First-principles data

a free-standing (101) film of 6 cation layers cut from tetragonal (P42/nmc) HfO2, indexed on a 3.6 × 3.6 × 5.2 Å cell, bare, doped with 1 Mg for Hf and 1 O vacancy per 45 Å² cell, dopants in the outermost cation layer by LDA on r2SCAN+rVV10 geometries (remark: the same calculation in r2SCAN+rVV10 missed its lab check; includes the doped film's leaving its phase; includes the doped film's leaving its phase with the dopants in the middle) -> segregation energy from the film's middle (negative if favorable) -0.896 eV per Mg